formula; space group; method; remark; ω_max(Γ) [cm^-1]
N6TiW5; P3m1; GGA-PBEsol; without LO-TO splitting; 754
Na2S3U; C2/m; MACE-MPA-0+D3(BJ) (machine-learned potential); without LO-TO splitting; 273
In2Al2SbAs3; Cmmm; PET-MAD-S 1.6 (machine-learned potential); without LO-TO splitting; 258
AuCuRb2Se2; C2/m; r2SCAN meta-GGA; without LO-TO splitting; 310